Simulation summary

compound; symmetry; system; functional; remark; substitution energy [eV]
rhombohedral Tl2LaRbI6; R3, rhombohedral; Cd on the Tl site (CdTl) (site 1 of 2), 1 out of 6; SevenNet-0 (machine-learned potential); doubtful: it relaxed to a cell whose proportions differ from the given one's by over 8%; 1.04